Calculations on AlRuCo7Ta3 in P3m1 with PBEsol+SOC yield a density of states N(E) averaged over approximately EF ± 0.4 eV of 1.312 states/eV per atom, a largest on-site spin moment of 0.428 μB and a maximum absolute site-resolved orbital moment m_orb of 0.028 μB. Calculations on TaMnPd6 in P4/mmm with r²SCAN yield a magnetic moment of 0.58 μB per atom.